DFT results

MnTe$_2$ (manganese ditelluride) in R-3m, rhombohedral; rev-vdW-DF2; electronic DOS in a window of about ±0.2 eV centered on the Fermi energy 0.726 states/eV per atom; spin polarization around the Fermi energy -17.39 %; highest spin magnetic moment among all atomic sites 2.927 μB; vs experiment: MnTe2 (cubic, Pa-3): ordered moment = 5 μB (for Mn, 4.2 K)
Ti$_5$MoRh$_4$ in P4/mmm, tetragonal; DFT (LDA); electronic DOS in a window of about ±0.2 eV centered on the Fermi energy 0.897 states/eV per atom
Co5Pd4Ni in P3m1, +2% uniaxial strain along [1-100], other dimensions held; DFT-PBEsol; electronic DOS in a window of about ±0.2 eV centered on the Fermi energy 1.022 states/eV per atom; spin polarization around the Fermi energy -68.81 %; highest spin magnetic moment among all atomic sites 1.931 μB; strain energy per atom 5.032 meV per atom; uniaxial tensile stress (negative in compression) 6.373 GPa
Cu$_5$In$_2$Sn$_2$ in P-3m1, trigonal, under 0.5 GPa; SG4 (remark: doubtful: the average over energy may be far from the value at the Fermi level itself, and can even change the other way); electronic DOS in a window of about ±0.2 eV centered on the Fermi energy 0.361 states/eV per atom
ScTaS$_4$ in P2/m, monoclinic, +2.4% (100) biaxial strain; DFT (LDA); electronic DOS in a window of about ±0.2 eV centered on the Fermi energy 0.111 states/eV per atom; strain energy per atom 11.28 meV per atom; mean in-plane normal stress in the tension-positive convention 3.799 GPa
Ti$_3$SnC in Pm-3m, cubic; DFT-HSE06; electronic DOS in a window of about ±0.2 eV centered on the Fermi energy 0.498 states/eV per atom
CsCl-type cobalt monosilicide, uniaxially strained by -1.6% along [001]; N12; electronic DOS in a window of about ±0.2 eV centered on the Fermi energy 0.890 states/eV per atom; ⟨v$_F$⟩ 2.646 10⁵ m/s; spin polarization around the Fermi energy -47.06 %; highest spin magnetic moment among all atomic sites 0.436 μB; strain energy per atom -0.322 meV per atom; uniaxial tensile stress (negative in compression) -0.619 GPa
NbSe in P63/mmc, on the lattice of NbS; WC; electronic DOS in a window of about ±0.2 eV centered on the Fermi energy 0.629 states/eV per atom; ⟨v$_F$⟩ 5.384 10⁵ m/s
VMn2Si in P4/mmm, +1.5% biaxial strain in the (001) plane; WC; electronic DOS in a window of about ±0.2 eV centered on the Fermi energy 0.782 states/eV per atom; ⟨v$_F$⟩ 2.414 10⁵ m/s; spin polarization around the Fermi energy -58.11 %; highest spin magnetic moment among all atomic sites 0.569 μB; MAE per atom (> 0 for easy axis) -0.001 meV per atom; E$_{MCA}$/V (easy axis positive) -0.020 MJ/m³
CaMg$_6$La in P-6m2, hexagonal; DFT-HSE06; electronic DOS in a window of about ±0.2 eV centered on the Fermi energy 0.718 states/eV per atom
Fe$_4$Co$_3$Mn in Pmmm, orthorhombic, same cell size and shape as Fe$_4$Pt$_3$Mn; HISS; electronic DOS in a window of about ±0.2 eV centered on the Fermi energy 0.226 states/eV per atom; spin polarization around the Fermi energy 6.66 %; highest spin magnetic moment among all atomic sites 4.340 μB
NiAu$_5$ in P2/m, monoclinic; DFT-PBEsol; electronic DOS in a window of about ±0.2 eV centered on the Fermi energy 0.477 states/eV per atom
SrPdNiAl$_5$ in Imm2, orthorhombic; r²SCAN+rVV10; electronic DOS in a window of about ±0.2 eV centered on the Fermi energy 0.309 states/eV per atom
TaNi$_6$Cd in P4/mmm, tetragonal; DFT-HSE06; electronic DOS in a window of about ±0.2 eV centered on the Fermi energy 0.288 states/eV per atom
Mn2Ir4GaAl in P4/mmm; rVV10; electronic DOS in a window of about ±0.2 eV centered on the Fermi energy 0.653 states/eV per atom; spin polarization around the Fermi energy 95.06 %; highest spin magnetic moment among all atomic sites 3.469 μB; MAE per atom (> 0 for easy axis) 0.073 meV per atom; E$_{MCA}$/V (easy axis positive) 0.823 MJ/m³; m$_L$ (most magnetic element) 0.116 μB
HfAu$_5$Zn$_4$ in P4/mmm, tetragonal, +2% (001) biaxial strain; TM; electronic DOS in a window of about ±0.2 eV centered on the Fermi energy 0.413 states/eV per atom
face-centered cubic tungsten; PBEsol+SOC; electronic DOS in a window of about ±0.2 eV centered on the Fermi energy 0.985 states/eV per atom; ⟨v$_F$⟩ 4.823 10⁵ m/s
Zr$_2$IrNiGe$_4$ in Pm, monoclinic; DFT-r2SCAN; electronic DOS in a window of about ±0.2 eV centered on the Fermi energy 0.319 states/eV per atom
CaCu in P6$_3$/mmc, hexagonal; DFT-PBEsol (remark: doubtful); electronic DOS in a window of about ±0.2 eV centered on the Fermi energy 0.532 states/eV per atom
Ir$_2$Ga$_2$Ge in P-3m1, trigonal; DFT-PBEsol (remark: doubtful: it relaxed to a cell whose proportions differ from the given one's by over 8%); electronic DOS in a window of about ±0.2 eV centered on the Fermi energy 0.495 states/eV per atom
Nb$_2$VW$_3$ in P4/mmm, tetragonal; DFT-HSE06; electronic DOS in a window of about ±0.2 eV centered on the Fermi energy 0.628 states/eV per atom
CuAl2-type dichromium boride; revTPSS; electronic DOS in a window of about ±0.2 eV centered on the Fermi energy 0.822 states/eV per atom
Nb$_2$PtLi$_3$ in Pmm2, orthorhombic; WC; electronic DOS in a window of about ±0.2 eV centered on the Fermi energy 0.604 states/eV per atom
MnFe6Ge in P-6m2, +3.6% uniaxial strain along [11-20], other dimensions held; DFT-HSE06 (remark: doubtful: the cells may differ in a second way, such as a distortion that only some of them made, so their differences needn't come from the stated change); electronic DOS in a window of about ±0.2 eV centered on the Fermi energy 0.340 states/eV per atom
ZrTl$_6$ in Fm-3m, cubic; MS2 (remark: doubtful); electronic DOS in a window of about ±0.2 eV centered on the Fermi energy 0.490 states/eV per atom
Hf2TiO in Cc; DFT-r2SCAN; electronic DOS in a window of about ±0.2 eV centered on the Fermi energy 0.370 states/eV per atom; arithmetic mean of the Voigt and Reuss shear moduli 71.17 GPa; VRH-averaged elastic modulus E 185.5 GPa; Voigt-Reuss-Hill Poisson ratio ν$_{VRH}$ 0.303; longitudinal sound velocity v$_l$ (polycrystalline) 4.803 km/s; isotropic aggregate V$_S$ 2.553 km/s
SnPb$_3$ in Pmmn, orthorhombic, same cell size and shape as GePb$_3$; DFT (LDA); electronic DOS in a window of about ±0.2 eV centered on the Fermi energy 0.200 states/eV per atom
LaZnAl in P6$_3$mc, hexagonal, sheared by +2.25% between the [11-20] and [1-100] axes; DFT-PBEsol (remark: doubtful: the average over energy may be far from the value at the Fermi level itself, and can even change the other way); electronic DOS in a window of about ±0.2 eV centered on the Fermi energy 0.268 states/eV per atom
MoAlO2 in R-3m, at 8 GPa; DFT-PBEsol; electronic DOS in a window of about ±0.2 eV centered on the Fermi energy 0.239 states/eV per atom; ⟨v$_F$⟩ 6.914 10⁵ m/s
Rh$_5$NiCu$_4$ in P3m1, trigonal, same cell size and shape as Co$_5$NiCu$_4$; DFT-HSE06; electronic DOS in a window of about ±0.2 eV centered on the Fermi energy 0.701 states/eV per atom
TaTe$_2$ (tantalum ditelluride) in Fmm2, orthorhombic; rVV10; electronic DOS in a window of about ±0.2 eV centered on the Fermi energy 0.938 states/eV per atom; ⟨v$_F$⟩ 2.585 10⁵ m/s
Ti$_5$Pt$_4$Al in P4/mmm, tetragonal; r²SCAN-L; electronic DOS in a window of about ±0.2 eV centered on the Fermi energy 1.137 states/eV per atom